DFT results

Ni$_{9}$Zn$_{2}$Sb (No. 123), neutral vacancy on the Zn sublattice (VZn), 48 atoms/cell by r²SCAN → density of states within about 0.4 eV of the Fermi energy 0.788 states/eV per atom, degree of spin polarisation around E$_{F}$ -49.27 %, total spin magnetic moment of the cell 12.97 μ_B, largest atomic spin magnetic moment 0.629 μ_B
Sc$_{5}$ZrAu$_{4}$ (No. 123), substitutional Ag impurity at the Au site (AgAu) (site 2 of 2), 1 in every 16 substituted by OFR2 (remark: doubtful: it includes the strain energy of another functional's geometry) → ΔE$_{sub}$ 1.0 eV
InRhF$_{6}$ (No. 12), two-dimensional structure, 2-layer-thick film by optB88-vdW → EA 6.0 eV
SrZn2AlSi (I4mm), (100) surface, 8.5 Å film by HSE06 → density of states within about 0.2 eV of the Fermi energy 0.341 states/eV per atom
L12 PtNi$_{3}$ (No. 221) by SCAN+rVV10 → density of states within about 0.4 eV of the Fermi energy 1.111 states/eV per atom, degree of spin polarisation around E$_{F}$ -69.56 %, largest atomic spin magnetic moment 0.892 μ_B
Ag, (311)-oriented film, ~10 Å thick, outermost Ag replaced by Al by HSE06 → work function Φ 4.4 eV
ordered Sn$_{0.8}$Ge$_{0.2}$S$_{0.2}$Se$_{1.8}$ (No. 8), two-dimensional structure, 2-layer-thick film by rVV10 → cleavage energy E$_{cl}$ 0.4 J m-2
NiAl5 (P-3m1), (11-20) surface, 8.4 Å film by HSE06 → work function Φ 4.0 eV
(001)-oriented MnSb$_{2}$ surface (No. 205), 9.7 Å thick layer by SevenNet-0 (machine-learned potential) → specific surface energy 0.4 J m-2
SrIn5 (Cmmm), (100) surface, 4.7 Å film by HSE06 → calculated band gap E$_{g}$ 0.0 eV
(010)-oriented TiAlV$_{2}$C$_{4}$ surface (No. 12), 4.4 Å thick layer by r²SCAN (remark: doubtful: the cells may differ in a second way, such as a distortion that only some of them made, so their differences needn't come from the stated change) → film thickness t from the outermost nuclear positions 3.433 Å
(10$\bar{1}$1)-oriented VMo$_{6}$ surface (No. 166), 7.5 Å thick layer by SevenNet-0 (machine-learned potential) → specific surface energy 3.0 J m-2
Pt$_{3}$Ag$_{7}$, (110)-oriented film, thickness ≈ 9 Å, indexed as {111} in the underlying cubic cell, Cu substituted for the outermost Ag by LDA → work function Φ 5.2 eV
(100)-oriented TiMoAl$_{2}$ surface (No. 44), 12.2 Å thick layer by HSEsol (remark: doubtful: it includes the strain energy of another functional's geometry) → specific surface energy 2.4 J m-2
Ba$_{5}$Ta$_{4}$O$_{15}$ (No. 164), substitutional S impurity at the O site (SO) (site 1 of 3), 1 in every 15 substituted by r²SCAN → ΔE$_{sub}$ 3.8 eV
Sc$_{3}$BiTe$_{2}$, (001)-oriented film, about 12 Å thick, orientation given in the ordered crystal's axes, with sulfur in place of the outermost tellurium by HSE06 → work function Φ 3.0 eV